First-principles data

At the PET-OMat-S (machine-learned potential) level, the (11-20) surface of rhombohedral intermetallic IrCo2Ag [R-3m, No. 166] (4.0 Å thick) shows a surface energy of 1.88 J/m2. At the PBEsol level, Ga_Mg in spinel Mg2VO4 (1 in every 8 substituted) shows an a of 8.330 Å, an average nearest-neighbor distance at the 6-coordinate dopant site of 2.009 Å and a relative change in volume per atom of 0.096 %. At the HSE06 level, Ca_K in β-KP2SbSe6 (1 in every 4 substituted) shows a calculated maximum gap around the Fermi energy of 2.091 eV and a calculated occupied-unoccupied gap of 0.000 eV. At the r2SCAN level, Zn_Al (site 1 of 3) in tetragonal intermetallic InAl5 [P4/mmm, No. 123] (1 in every 20 substituted) (remark: doubtful: the k-mesh, or the interpolation on it, may be too coarse) shows an a of 2.848 Å, a c-axis length of 13.12 Å, an average nearest-neighbor distance at the 12-coordinate dopant site of 2.859 Å and a relative change in volume per atom of 0.492 %. At the r2SCAN level, monoclinic mercury zinc sulfide Hg3ZnS4 [Cm, No. 8] shows an enthalpy of formation of -0.40 eV per atom. According to r²SCAN+rVV10, Ge_S (site 1 of 2) in rhombohedral tantalum disulfide [R-3m, No. 166] (dopant: Ge, 6.25%) has a mean density of states in a window of roughly ±0.4 eV centred on E_F of 0.437 states/eV per atom. At the SevenNet-l3i5 (machine-learned potential) level, neutral Va_Zr (site 3 of 3) in trigonal Zr3S4Te2 [P3m1, No. 156] (36-atom supercell, referenced to the pure elements) (remark: doubtful: it includes the strain energy of another functional's geometry) shows a defect formation enthalpy ΔH_f of 4.22 eV. According to PBEsol, the (110) surface of YTi2Ru3 [P4/mmm] (8.8 Å film) has a surface energy of 2.17 J/m2. According to AM05, Pb_Sb in hexagonal yttrium antimonide Y5Sb3 [P63/mcm, No. 193] (1 in every 12 substituted) has a mean density of states in a window of roughly ±0.4 eV centred on E_F of 0.798 states/eV per atom. According to LDA, the (100) surface of tetragonal calcium indium arsenide CaInAs [P4/nmm, No. 129] (12.5 Å thick) has a mean density of states in a window of roughly ±0.2 eV centred on E_F of 0.309 states/eV per atom. According to BEEF-vdW, tetragonal intermetallic Cu5Ag4 [I4/mmm, No. 139] has a calculated energy gap of 0.00 eV. At the PBEsol level, a sheet of CoTeMoO6 shows an E_vac − E_VBM of 5.88 eV. According to LAK, trigonal RbNaTeBr6 [P312, No. 149] has a calculated maximum gap around the Fermi energy of 2.920 eV and a calculated occupied-unoccupied gap of 2.920 eV. At the PBEsol level, C substituting for N (site 2 of 6) in HfZrTi4N6 [P3m1] (1 in 24) shows a mean density of states in a window of roughly ±0.4 eV centred on E_F of 0.379 states/eV per atom. At the MS0 level, neutral Va_In (next to 1 Ga and 3 Te) in rhombohedral InGaSeTe [R3m, No. 160] (calculated in a cell of 32 atoms) (remark: doubtful: the moment doesn't fit the electron count, so bands are partly filled on this k-mesh) shows a net spin magnetisation per cell of 0.688 μ_B and a maximum local spin moment of 0.131 μ_B. At the r2SCAN level, the (0001) surface of hexagonal calcium tungsten nitride Ca3WN3 [P63/m, No. 176] (7.5 Å thick) (remark: doubtful: the reference from which the result counts may be unsound) shows a surface energy of 0.65 J/m2. At the HSE06 level, the (010) surface of monoclinic strontium gold bismuth selenide SrAuBiSe3 [P21/m, No. 11] (12.2 Å thick) shows a calculated smallest direct gap of 1.837 eV. According to PET-OMat-S (machine-learned potential), Cd substituting for In in YCo2In [Pmma] (1 in 8) has an energy of substitution of 0.20 eV. According to r²SCAN+rVV10, the (010) surface of orthorhombic zinc vanadium oxide ZnVO3 [Cmcm, No. 63] (20.3 Å thick) has a maximum local spin moment of 0.787 μ_B. At the r2SCAN level, Y_W in D019 WIr3 (dopant: Y, 25%) shows an a of 5.552 Å, a c-axis length of 4.455 Å, an average nearest-neighbor distance at the 12-coordinate dopant site of 2.808 Å and a relative change in volume per atom of 2.936 %. At the r2SCAN level, the (010) surface of orthorhombic intermetallic CoPt6Ni5 [Cmmm, No. 65] (17.1 Å thick) shows a mean density of states in a window of roughly ±0.2 eV centred on E_F of 1.010 states/eV per atom, a spin polarisation near the Fermi level of -65.92 % and a maximum local spin moment of 2.237 μ_B. At the SCAN level, the (110) surface of orthorhombic rubidium lead oxide Rb2PbO3 [Pnma, No. 62] (7.9 Å thick) (remark: doubtful: it includes the strain energy of another functional's geometry) shows a surface energy of 0.47 J/m2. According to PBEsol, the (001) surface of tetragonal Hf5C4N [I4/m, No. 87] (4.6 Å thick) has a calculated energy gap of 0.00 eV. At the r2SCAN level, Hf4Zr3Ti3CuRh [R3m] shows an enthalpy of formation of -0.09 eV per atom. According to r2SCAN, Pd_Ni (site 2 of 3) in monoclinic intermetallic Pt5Ni7 [C2/m, No. 12] (1 in every 21 substituted) has an energy of substitution of 0.13 eV. According to r2SCAN, tetragonal Mo5B2As [I4/mcm, No. 140] has a compression modulus of 270 GPa. At the r²SCAN+D3(BJ) level, Pd_Mg in geikielite (magnesium titanate) [R-3, No. 148] (1 in every 8 substituted) shows an energy of substitution of 6.29 eV. At the r²SCAN+SOC level, neutral Au_Ca in tetragonal intermetallic Ca2Pd3AuGa4 [P-4m2, No. 115] (30-atom supercell, referenced to the pure elements) (remark: doubtful: it includes the strain energy of another functional's geometry) shows a defect formation enthalpy ΔH_f of 2.64 eV. According to r2SCAN, neutral Va_Ti (site 2 of 3) in monoclinic titanium platinum silicide Ti3PtSi4 [Pm, No. 6] (calculated in a cell of 32 atoms) has a mean density of states in a window of roughly ±0.4 eV centred on E_F of 0.526 states/eV per atom. At the PET-OMat-S (machine-learned potential) level, tetragonal Sc4AsSe3 [I4/mmm, No. 139] shows a second-order elastic constant C44 of 26.55 GPa, a Hill-averaged Poisson ratio of 0.281, a longitudinal acoustic velocity (polycrystalline average) of 5.223 km/s, a transverse wave speed c_T in a polycrystalline solid of 2.885 km/s and a θ_D from the mean sound velocity of 348.9 K. At the HSE06 level, neutral Ir_Pt in monoclinic intermetallic La8RuIrPt2 [P2/m, No. 10] (24-atom supercell, referenced to the pure elements) (remark: doubtful: it includes the strain energy of another functional's geometry) shows a defect formation enthalpy ΔH_f of 0.54 eV. At the OFR2 level, Pt substituting for Au in Au2Sn3 [R-3c] (1 in 12) (remark: doubtful: it includes the strain energy of another functional's geometry) shows an energy of substitution of -0.87 eV.